Calculated properties

According to DFT (r2SCAN), CoIrSb6 [Pmmn] has a mean atomic volume of 24.4 Å³/atom.